First-principles data

| Compound | Space group | Case | Method | Remark | Result |
|---|---|---|---|---|---|
| Cr2VO6 | P42/mnm, No. 136 | - | r²SCAN | - | transmittance of daylight through a film 10 nm thick 72 %; plasmonic quality −ε1/ε2 at 633 nm 0.00; reflectance at 633 nm 22 %; contrast of the reflectance between polarisations at 633 nm 1 points; redness a* less yellowness b* 20.7 |
| cubic perovskite PbZrO3 | - | - | PBE0 | - | computed band gap 4.15 eV |
| Nd2CoPtO6 | P21/c, No. 14 | - | r2SCAN+U | - | free path beyond which half of the heat is carried at 300 K by the Boltzmann equation in r2SCAN+U 42.1 nm; share of the heat-carrying phonons' scattering that is by four-phonon collisions at 300 K by the Boltzmann equation in r2SCAN+U 4.3 %; share of the lattice thermal conductivity in r2SCAN+U at 300 K that is left in grains of 50 nm 55.1 % |
| CoRu3 | Pmmn, No. 59 | - | r²SCAN | - | volume 12.8 Å³/atom |
| InGeS3 | P-31m, No. 162 | - | r2SCAN+rVV10 | - | shear modulus 19 GPa; Young's modulus 49 GPa |
| TmPtGe2 | Immm, No. 71 | - | r2SCAN, for the best-conducting or the mean polarisation | above a zero of ε1 at 1.24 eV that is too damped to count | energy of the lowest plasmon for the best-conducting or the mean polarisation 16.95 eV |
| Li2CoF4 | Imma | - | r2SCAN+U | - | density 3.41 g/cm³; energy above competing phases 20 meV/atom |
| SrCuO2(O2) | P-1, No. 2 | - | r2SCAN, with a whole hole | - | cross-section at the first peak of the O K edge with a whole hole 0.327 Mb; first peak of the O K edge with a whole hole 528.6 eV; first inflection of the O K edge with a whole hole 527.3 eV; tallest peak of the O K edge with a whole hole 537.0 eV |
| BaSb8 | P-1 | - | r²SCAN | - | energy of formation -0.25 eV/atom |
| TiP-type ZrAs | - | (10-12) surface plane | r²SCAN | - | work function 3.32 eV |
| Nd2GeBr2 | P-3m1, No. 164 | - | HSE | 4f levels left out | computed band gap 0.42 eV |
| BaCdF4 | I41/amd | - | r2SCAN+rVV10 | - | density-of-states mass of the electrons 0.52 mₑ; density-of-states mass of the holes 11.31 mₑ; electrons' least distance to the next band, among the states near their edge 2.83 eV; electron mass in the lightest direction 0.51 mₑ; electron mass in the heaviest direction 0.54 mₑ; distance from the electrons' edge to the other spin's 0.00 eV |